HISS gives Al on Hf's site next to interstitial H in monoclinic HfO2 [P21/c] (net spin 1 μB at charge +1 and 0 μB at charge 0) (remark: the same atoms are lower as another defect; such values missed their lab check) a structural relaxation energy of the q = +1 state from the atomic positions of the q = 0 state of 1.28 eV, a Huang–Rhys factor on the q = +1 potential energy surface, starting from the q = 0 structure of 38, an effective vibrational energy ħΩ of the charge +1 state along the +1/0 configuration coordinate of 29 meV, a structural relaxation energy of the q = 0 state from the atomic positions of the q = +1 state of 1.42 eV, a Huang–Rhys factor on the q = 0 potential energy surface, starting from the q = +1 structure of 39 and an effective vibrational energy ħΩ of the charge 0 state along the +1/0 configuration coordinate of 32 meV.